Simulation summary

## dangling bond on a silicon atom with two Si and one O nearest neighbors, in the vicinity of the HfO$_{2}$/Si(001) interface, 0.4 Å into the Si from interface 1, the upper (001) face of Si against HfO2, total charge 0, reaction: Si• + H2O → Si-OH + H
RPBE results
remark: one path at one site in one model; the released atom ends up bonded, not free; not checked against measurements
energy of the initial state with respect to the neutral dangling bond plus free H$_{2}$O: 0.43 eV
E$_{TS}$ relative to neutral DB + H$_{2}$O(g): 1.52 eV
relative energy of the final state (zero: separated neutral dangling bond and H$_{2}$O gas molecule): 0.06 eV

## SiO$_{2}$/Si$_{0.75}$Ge$_{0.25}$(001) strained to Si, Si dangling bond (backed by two Si and one Ge, a model of the Pb1 centre) near the interface, 1.0 Å into the Si0.75Ge0.25 from interface 1, total charge 0, reaction: Si• + H2O → Si-OH + H
r²SCAN results
remark: one path at one site in one model; the released atom ends up bonded, not free; an end point may not be fully relaxed; not checked against measurements
energy of the initial state with respect to the neutral dangling bond plus free H$_{2}$O: -0.33 eV
E$_{TS}$ relative to neutral DB + H$_{2}$O(g): 1.58 eV
relative energy of the final state (zero: separated neutral dangling bond and H$_{2}$O gas molecule): -0.30 eV

## Si dangling bond (backed by two Si and one O) near the interface of SiO2 on Si(001) (model 3), 0.7 Å into the Si from interface 2, total charge 0, reaction: Si• + H2O → Si-OH + H
HSE results
remark: one path at one site in one model; the released atom ends up bonded, not free; an end point may not be fully relaxed; not checked against measurements
energy of the initial state with respect to the neutral dangling bond plus free H$_{2}$O: 1.10 eV

## near-interface dangling-bond defect on a Si atom bonded to three other Si atoms, in HfO$_{2}$/SiO$_{2}$ on (001) silicon, 0.6 Å into the Si from interface 4, the lower (001) face of Si against SiO2, total charge 0, reaction: Si• + H2O → Si-OH + H
LC-ωPBE results
remark: one path at one site in one model; the released atom ends up bonded, not free; not checked against measurements
energy of the initial state with respect to the neutral dangling bond plus free H$_{2}$O: 0.15 eV
E$_{TS}$ relative to neutral DB + H$_{2}$O(g): 1.55 eV
relative energy of the final state (zero: separated neutral dangling bond and H$_{2}$O gas molecule): 0.48 eV